the reaction Ir(acac)3* → Ir(CH3C(O)CC(CH3)O)(acac)2* + H* on Ir(111) precovered with 11.2 Al per nm², 1.61 nm² cell, acac: acetylacetonate by harmonic transition-state theory on r²SCAN+rVV10//rev-vdW-DF2 (remark: the same calculation in rev-vdW-DF2 missed its lab check on clean surfaces' barriers; the surface itself rearranges; the layer rearranges into a higher form than its reference, and a lower one may exist; the search may have missed a lower arrangement of the layer; may be too fast, as any rise to the separated fragments isn't counted) → log10 kf(200 °C) in s⁻¹ -0.1, log10 kf(300 °C) in s⁻¹ 2.2, log10 kf(400 °C) in s⁻¹ 3.9, log10 of the reactive sticking coefficient at 300 °C 0.0
the reaction CH3CH2I* → CH3CHI* + H* on Mo(110) precovered with 10.7 CO per nm², 1.12 nm² cell by harmonic transition-state theory on rev-vdW-DF2 (remark: this method missed its lab check on clean surfaces' barriers) → log10 kf(200 °C) in s⁻¹ -2.5, log10 kf(300 °C) in s⁻¹ 0.1, log10 kf(400 °C) in s⁻¹ 1.9, log10 of the unblocked reaction probability per gas-surface encounter at 300 °C (no blocking by the layer) -13.6
surface reaction of adsorbed AlH3I with adsorbed Cu, giving adsorbed AlH2I and CuH, on the mixed Al/Cu-terminated (001) face of η2-CuAl with axes ordered b < c < a by harmonic transition-state theory on optB88-vdW//rev-vdW-DF2 (remark: the same calculation in rev-vdW-DF2 missed its lab check on barriers; the saddle is only one stage's, and another may be higher; DFT didn't follow the whole path) → log10 of the forward rate coefficient in s⁻¹ per surface site at 200 °C, for unit coverages of the reactants 6.0, log10 of the forward rate coefficient in s⁻¹ per surface site at 300 °C, for unit coverages of the reactants 7.3, log10 of the forward rate coefficient in s⁻¹ per surface site at 400 °C, for unit coverages of the reactants 8.2, log10 of the reverse rate constant in s⁻¹ at 300 °C, per site at unit coverages 4.8
elementary step Al(CH3)2(ads) + ZrCl4(ads) → Al(CH3)2Cl(ads) + ZrCl3(ads) on Al-terminated D0_23 ZrAl3(110) by harmonic transition-state theory on optB88-vdW//rev-vdW-DF2 (remark: the same calculation in rev-vdW-DF2 missed its lab check on barriers) → log10 of the forward rate coefficient in s⁻¹ per surface site at 200 °C, for unit coverages of the reactants 4.0, log10 of the forward rate coefficient in s⁻¹ per surface site at 300 °C, for unit coverages of the reactants 5.5, log10 of the forward rate coefficient in s⁻¹ per surface site at 400 °C, for unit coverages of the reactants 6.5, log10 of the reverse rate constant in s⁻¹ at 300 °C, per site at unit coverages 9.0